DFT results

crystal; space group; functional; remark; formation energy per atom [eV atom⁻¹]
KScS2; P63/mmc; WC; doubtful: it includes the strain energy of another functional's geometry; -2.0
MgTiCl6; R-3; PBEsol; -; -1.7